compound; space group; case; functional; remark; result
Al3Ni3Zr2Hf (010); #38; 11.8 Å thick layer; SevenNet-l3i5 (machine-learned potential); -; surface energy σ 1.69 J/m2
corundum-type titanium sesquioxide (0001); #167; 4.6 Å thick layer; r²SCAN; -; surface energy σ 1.31 J/m2
Ca2Sr2Sb2O; #44; neutral vacancy on the Sr sublattice (V_Sr) (10-fold site), 35-site supercell, all Δμ = 0 relative to the elemental phases; PBEsol; -; defect formation energy 4.00 eV
Cu2Co; #139; -; PBE; -; total magnetic moment per atom 0.52 Bohr magnetons per atom
ordered Mg0.5Cd0.5F2; #123; -; LDA; -; hole eff. mass (directional harmonic avg.) 1.984 m0
ordered HgS0.5Se0.5; #186; -; PET-MAD-S 1.6 (machine-learned potential); -; volume per atom 27.9 Å^3/atom
Co2TiHfSb2; #160; -; PBE; doubtful: it includes the strain energy of another functional's geometry; formation energy from the elements -0.56 eV atom⁻¹
Bi2OS2; -; Sn-for-Bi substitution (Sn_Bi) (4-fold site) in a sheet, substitution level 1/8; PBEsol; doubtful; "net spin magnetisation per cell 0.124 μB; max. atomic spin moment ms 0.039 μB"